Computed values

* V₃Al₃Bi₂Sb (space group C2, No. 5): AM05 (remark: doubtful: it includes the strain energy of another functional's geometry) mixing enthalpy with respect to P3112 VAlBi and P3112 VAlSb 6.925 meV per atom